Calculated properties

When GaRh4Ir2Mo [No. 123] is calculated with DFT-HSE06, the transverse acoustic velocity vT in polycrystalline form is 3.365 km s⁻¹ and the Debye temperature from elastic constants is 464.6 K.
We ran PET-MAD-S 1.6 (machine-learned potential) on W9VNbTa [No. 44] and found that its transverse acoustic velocity vT in polycrystalline form is 2.480 km s⁻¹ and its Debye temperature from elastic constants is 326.4 K.
When Cd8SeSTe6 [Pm] is calculated with Stillinger-Weber (force field), the transverse acoustic velocity vT in polycrystalline form is 1.976 km s⁻¹ and the Debye temperature from elastic constants is 206.8 K.
We ran DFT-r2SCAN on Ba4SeSTe2 [No. 25] and found that its transverse acoustic velocity vT in polycrystalline form is 2.070 km s⁻¹ and its Debye temperature from elastic constants is 201.2 K.
We ran DFT-r2SCAN on BeMn3Se4 [No. 215] (remark: not the ground state) and found that its transverse acoustic velocity vT in polycrystalline form is 2.309 km s⁻¹ and its Debye temperature from elastic constants is 269.3 K.
When Rh2CoFeTi8 [No. 139] is calculated with SevenNet-0 (machine-learned potential), the transverse acoustic velocity vT in polycrystalline form is 2.321 km s⁻¹ and the Debye temperature from elastic constants is 317.2 K.
When Sc3BiSeS5 [P21/m] is calculated with PET-OMat-S (machine-learned potential), the transverse acoustic velocity vT in polycrystalline form is 2.703 km s⁻¹ and the Debye temperature from elastic constants is 322.0 K.
We ran PET-OMAD-S (machine-learned potential) on SnGa6Cu3Ca3Si2 [No. 5] and found that its transverse acoustic velocity vT in polycrystalline form is 2.158 km s⁻¹ and its Debye temperature from elastic constants is 273.3 K.
When Pt6Ag3AuCu4 [P1] is calculated with PET-OMAD-S (machine-learned potential), the transverse acoustic velocity vT in polycrystalline form is 1.694 km s⁻¹ and the Debye temperature from elastic constants is 233.8 K.
When GaIn3Sr2O8 [No. 166] is calculated with MACE-MPA-0 (machine-learned potential), the transverse acoustic velocity vT in polycrystalline form is 2.380 km s⁻¹ and the Debye temperature from elastic constants is 323.4 K.
We ran PET-OMAD-S (machine-learned potential) on Sr5BaN3H3 [No. 157] and found that its transverse acoustic velocity vT in polycrystalline form is 2.294 km s⁻¹ and its Debye temperature from elastic constants is 281.0 K.
We ran MACE-MPA-0+D3(BJ) (machine-learned potential) on Cd2ZnHgSe2Te2 [Cm] and found that its transverse acoustic velocity vT in polycrystalline form is 1.412 km s⁻¹ and its Debye temperature from elastic constants is 151.6 K.
When Ac4K3CsCl16 [No. 166] is calculated with PET-MAD-S 1.6 (machine-learned potential), the transverse acoustic velocity vT in polycrystalline form is 1.678 km s⁻¹ and the Debye temperature from elastic constants is 176.5 K.
We ran DFT-r2SCAN on Zr2HfBa3P6 [No. 12] and found that its transverse acoustic velocity vT in polycrystalline form is 2.985 km s⁻¹ and its Debye temperature from elastic constants is 337.7 K.
We ran DFT-r2SCAN on Sc2PN [No. 123] and found that its transverse acoustic velocity vT in polycrystalline form is 5.175 km s⁻¹ and its Debye temperature from elastic constants is 685.0 K.
We ran PET-OMat-S (machine-learned potential) on Cu3Ga8Ge4 [C2] and found that its transverse acoustic velocity vT in polycrystalline form is 1.736 km s⁻¹ and its Debye temperature from elastic constants is 223.1 K.
When Zn4Mg4SeTe7 [No. 25] is calculated with PET-OMat-S (machine-learned potential), the transverse acoustic velocity vT in polycrystalline form is 1.938 km s⁻¹ and the Debye temperature from elastic constants is 205.1 K.
We ran DFT-r2SCAN on Zn2Cd3Te3Se2 [No. 8] and found that its transverse acoustic velocity vT in polycrystalline form is 1.799 km s⁻¹ and its Debye temperature from elastic constants is 193.8 K.
When Hg2CdSe3 [No. 36] is calculated with PET-OMAD-S+D3(BJ) (machine-learned potential), the transverse acoustic velocity vT in polycrystalline form is 1.226 km s⁻¹ and the Debye temperature from elastic constants is 136.7 K.
We ran PET-MAD-S 1.6 (machine-learned potential) on Tl8S2TeSe [No. 2] and found that its transverse acoustic velocity vT in polycrystalline form is 1.064 km s⁻¹ and its Debye temperature from elastic constants is 110.0 K.
When Ga2InBP4 [No. 6] is calculated with DFT-r2SCAN, the transverse acoustic velocity vT in polycrystalline form is 3.736 km s⁻¹ and the Debye temperature from elastic constants is 461.7 K.
We ran DFT-PBEsol on AuAgMg2O4 [No. 65] and found that its transverse acoustic velocity vT in polycrystalline form is 2.704 km s⁻¹ and its Debye temperature from elastic constants is 396.9 K.
When Pb5SnSeTeS4 [No. 6] is calculated with PET-OMat-S (machine-learned potential), the transverse acoustic velocity vT in polycrystalline form is 1.551 km s⁻¹ and the Debye temperature from elastic constants is 167.0 K.
When Bi2CaSrBa2 [No. 115] is calculated with DFT-r2SCAN, the transverse acoustic velocity vT in polycrystalline form is 1.558 km s⁻¹ and the Debye temperature from elastic constants is 149.5 K.